Calculated properties

At the DFT-r2SCAN level, neutral S on the Sn site in SnNi3S2Se2 (C2) (32-atom cell) shows a N(E) within ~0.4 eV of EF of 0.739 states/eV per atom.

At the DFT-HSE06 level, a neutral vanadium vacancy in TiAlV2C4 (P-1) (32-atom cell) shows a N(E) within ~0.4 eV of EF of 0.183 states/eV per atom.

At the PET-MAD-S 1.6 (machine-learned potential) level, the (001) Ra2AuO3 surface (Immm) (13.4 Å film) shows a γ_surf of 0.41 J/m².

At the DFT-r2SCAN level, P-site Si in a sheet of MgPSe3 (7.14% Si) shows a vacuum work function of 6.38 eV.

At the DFT-HSE06 level, Hg-site Ni in stannite Cu2HgSnTe4 (1 in 4) (remark: doubtful) shows a ΔE_sub of 1.09 eV.

According to DFT (LDA), the (100) Ti5ZnGa2 surface (I4/mmm) (4.0 Å film) (remark: doubtful: it includes the strain energy of another functional's geometry) has a γ_surf of 2.07 J/m².

At the DFT-PBEsol level, Sb-site Si in FrNa2SbS4 (I-42m) (1 in 4) shows a ΔE_sub of -0.73 eV.

At the DFT-HSE06 level, Pd7BiTe2 (I4/mmm) shows a N(E) within ~0.2 eV of EF of 0.336 states/eV per atom.

According to DFT-r2SCAN, Ge substituting for Ga in GaAl5 (P-3m1) (1 in 4) has a unit-cell parameter a of 2.855 Å, a lattice parameter c of 13.69 Å, a doped-site bond distance d_avg, averaged over the 12 nearest neighbours of 2.842 Å and a volume change per atom of 0.293 %.

According to DFT-r2SCAN, neutral Cd on the Cr site in CdCrF6 (R-3) (32-atom cell) has a net spin magnetic moment per cell of 4 μ_B and a largest local spin magnetic moment μ_spin of 1.383 μ_B.

According to DFT (LDA), neutral La on the In site (site 1 of 2) in CaLaNi4In2 (Pmm2) (32-atom cell) has a N(E) within ~0.4 eV of EF of 0.746 states/eV per atom.

At the rVV10 level, HfNiBi (Pmma) shows a volume of 22.7 Å3/atom.